hydrolysis of the Y–O bond in the Y2O3 cluster model Y(OH)2(H2O)-OY(OH)2(H2O) by H2O in aqueous solution, neat H₂O, hydrolytic route, 3 added explicit H₂O by PBE0-D3(BJ)/SMD//B3LYP-D4 (remark: this method missed its lab check; the change with temperature is unreliable; rough, as its top isn't a saddle; the metal has fewer neighbors than in many solids, so may react far more easily than its film; the metal may hold too few waters; ωB97M-V's barriers on metals are below measured ones; forms with a further bridge, which can be much lower, were left out) -> log10 of the Eyring rate per bond in s⁻¹ (80 °C, in pure water) 8.9, log10 of the Eyring rate per bond in s⁻¹ (160 °C, in pure water) 9.6
aqueous reaction of HCl with the Si model cluster SiH3-SiH3 that cleaves its Si–Si bond, 3 additional explicit water molecules, 1 M preassociated etchant, direct pathway without adduct formation by PBE0-D3(BJ)/SMD//B3LYP-D4 (remark: this method missed its lab check; the change with temperature is unreliable) -> log10 of the Eyring rate per bond in s⁻¹ (80 °C, 1 mol/L of preassociated etchant) -7.6
F⁻-mediated Si–Si scission of Si(GeH3)2(OH)-SiH3 (a cluster representing SiGe) in aqueous medium, extra explicit waters: 3, etchant: 1 M, mechanism: associative by ωB97M-V/C-PCM//B3LYP-D4 (remark: this method missed its lab check; the change with temperature is unreliable) -> log10 of the Eyring rate per bond in s⁻¹ (80 °C, 1 mol/L of etchant) 2.3
breaking of the silicon-silicon bond in Si(SiH3)F2-SiH3 (a molecular model of silicon) by HF under aqueous conditions, no further explicit waters, etchant at 1 mol/L, direct path with no adduct by r2SCAN-D4/SMD//B3LYP-D4 (remark: this method missed its lab check; the change with temperature is unreliable) -> log10 of the Eyring rate per bond in s⁻¹ (80 °C, 1 mol/L of etchant) -9.4
OH⁻ attack on a Si(GeH3)F2-GeH3 cluster representing SiGe with Si–Ge bond rupture in aqueous medium, extra explicit waters: 3, etchant: 1 M, mechanism: associative by ωB97M-V/C-PCM//B3LYP-D4 (remark: this method missed its lab check; the change with temperature is unreliable; rough, as its top isn't a saddle; ωB97M-V's barriers for Ge and SiGe are far above those from measured etch rates) -> log10 of the Eyring rate per bond in s⁻¹ (80 °C, 1 mol/L of etchant) 5.6
aqueous cleavage of the Ge-F bond of [GeF5-F]²⁻ by OH⁻, 3 extra explicit H2O, [etchant] = 1 M, dissociative mechanism by PBE0-D3(BJ)/SMD//B3LYP-D4 (remark: this method missed its lab check; the change with temperature is unreliable; continuum solvation is poor at so high a charge; rough, as its top isn't a saddle) -> log10 of the Eyring rate per bond in s⁻¹ (80 °C, 1 mol/L of etchant) -9.0
aqueous cleavage of the Si-O bond of Si(OH)-O at a corner of the cube Si8O12, whose other corners bear H (a cluster model of SiO2) by HF, extra explicit waters: 3, etchant: 1 M, mechanism: associative by ωB97M-V/C-PCM//B3LYP-D4 (remark: this method missed its lab check; the change with temperature is unreliable) -> log10 of the Eyring rate per bond in s⁻¹ (80 °C, 1 mol/L of etchant) 1.6
the aqueous cleavage of the In-Sb bond of In(OH)2(H2O)-SbH2 (a cluster model of InSb) by acid hydrolysis with H3O⁺, 3 further explicit waters, etchant at 1 mol/L, hydrolysis by PBE0-D3(BJ)/SMD//B3LYP-D4 (remark: this method missed its lab check; the change with temperature is unreliable; the metal has fewer neighbors than in many solids, so may react far more easily than its film; the metal may hold too few waters; ωB97M-V's barriers on metals are below measured ones) -> log10 of the Eyring rate per bond in s⁻¹ (80 °C, 1 mol/L of etchant) -5.3, log10 of the Eyring rate per bond in s⁻¹ (160 °C, 1 mol/L of etchant) -1.9